zinc-blende GaAs in F-43m, B on As's site
functional: DFT-HSE06
remark: spin-orbit coupling matters here, and is left out; may be too deep
E(1-/2-) - E_VBM: 0.41 eV
E_CBM - E(1-/2-): 0.94 eV
observed: GaAs (F-43m): defect level above the valence band 203 meV, or 0.203 eV (for B, acceptor, B on As site, -/2- transition)

monoclinic (P21/c) Hf0.5Zr0.5O2 with Lu on 6.25% of the cation sites and compensating vacancies on 1.56% of the O sites, clamped to the polar phase's (001) plane at 0% biaxial strain, in its own lowest orientation, one quasi-random Hf15Zr15Lu2O63 cell
functional: DFT-PBEsol
remark: not checked against measurements
min(a_pc, b_pc, c_pc): 5.045 Å
intermediate pseudocubic lattice constant: 5.248 Å
largest pseudocubic lattice parameter: 5.290 Å

amorphous HfO2 with 6.7 OH/nm², dimethylbis(methylcyclopentadienyl)hafnium adsorbed on a full inhibitor layer of acetic acid (bound by AcOH + OH* → C2H3O2* + H2O; 6.7 per nm²), 1.19 nm² slab cell, gas phase at 10 Pa
functional: transition-state theory on rev-vdW-DF2//r2SCAN+rVV10
remark: not checked against measurements; one patch of a glass that a learned potential made; with estimated vibrations
log₁₀ of the equilibrium fractional surface coverage of the undissociated molecule at 250 °C, reactions excluded: -8.3

near-interface O vacancy in HfO2/Si(001), interface 2 (bottom Si(001) face against a-HfO2), d = 5.2 Å into the HfO2, site bonded to 3 Hf atoms
functional: DFT-HSE06
remark: one site in one model; one charge is only metastable; the defect moves or rebonds away from this site; a nearby site is lower; a lower structure may be missing; this method missed its lab check
+2/+1 CTL with respect to the VBM of Si: 2.46 eV
trap level depth E_c − E_t for the +2/+1 transition, relative to E_c of silicon: -1.33 eV
Fermi level above the amorphous HfO2 VBM at which charge states +2 and +1 have equal formation energy: 5.15 eV
E_CBM(a-HfO2) − ε(+2/+1): 0.41 eV